KAgO2 (space group Cmcm, orthorhombic); r²SCAN; mass density 3.97 g/cc; formation energy with respect to competing phases 8 meV/atom; E_coh per atom 3.13 eV/atom
Fe7Co9 (space group Pm-3m, cubic); r²SCAN; mass density 8.42 g/cc; formation energy with respect to competing phases 12 meV/atom; E_coh per atom 4.88 eV/atom; total DOS at the Fermi energy 0.61 per eV per atom
CsMn2P2 (space group I4/mmm, tetragonal); r2SCAN+rVV10; mass density 4.28 g/cc; E_coh per atom 3.64 eV/atom; total DOS at the Fermi energy 0.71 per eV per atom
Li2NiCoO4 (space group C2/m, monoclinic); r2SCAN+U; mass density 4.99 g/cc; formation energy with respect to competing phases 48 meV/atom
Cs2AgSnBr6 (space group Fm-3m, cubic); r2SCAN+rVV10; mass density 4.80 g/cc; formation energy with respect to competing phases 18 meV/atom; E_coh per atom 3.00 eV/atom; total DOS at the Fermi energy 0.12 per eV per atom
Rb3PdH3 (space group P4/mbm, tetragonal); r²SCAN; mass density 3.60 g/cc; formation energy with respect to competing phases 8 meV/atom; E_coh per atom 2.18 eV/atom
NbReSi4 (space group P4/mmm, tetragonal); r²SCAN; mass density 7.93 g/cc; formation energy with respect to competing phases 74 meV/atom; E_coh per atom 5.83 eV/atom; total DOS at the Fermi energy 0.22 per eV per atom
Cs5RbPdTe2 (space group I-4m2, tetragonal); PBE; mass density 3.62 g/cc; formation energy with respect to competing phases 29 meV/atom; E_coh per atom 2.10 eV/atom
ScCr(BO3)2 (space group R-3, rhombohedral); r2SCAN+U; mass density 3.81 g/cc; formation energy with respect to competing phases 2 meV/atom
CaGd2TlN (space group Imma, orthorhombic); r²SCAN; mass density 8.19 g/cc; formation energy with respect to competing phases 12 meV/atom; E_coh per atom 4.38 eV/atom; total DOS at the Fermi energy 0.09 per eV per atom
RbBe2PS (space group P3m1, trigonal); r²SCAN; mass density 2.97 g/cc; formation energy with respect to competing phases 98 meV/atom
HfCuGe2 (space group P4/nmm); r²SCAN; mass density 9.99 g/cc; formation energy with respect to competing phases -3 meV/atom; E_coh per atom 4.94 eV/atom; total DOS at the Fermi energy 0.38 per eV per atom
Sm2Bi (space group Pnma, orthorhombic); r²SCAN; mass density 8.92 g/cc; formation energy with respect to competing phases 55 meV/atom; total DOS at the Fermi energy 0.46 per eV per atom
Li2V5O13 (space group P1, triclinic); r2SCAN+U; mass density 2.90 g/cc; formation energy with respect to competing phases 73 meV/atom
YB6C2 (space group Cmmm, orthorhombic); r²SCAN; mass density 3.30 g/cc; formation energy with respect to competing phases 156 meV/atom; E_coh per atom 6.52 eV/atom; total DOS at the Fermi energy 0.17 per eV per atom
CaGd2H6 (space group I4/mmm); r²SCAN; mass density 5.31 g/cc; formation energy with respect to competing phases 17 meV/atom; E_coh per atom 3.38 eV/atom; total DOS at the Fermi energy 0.21 per eV per atom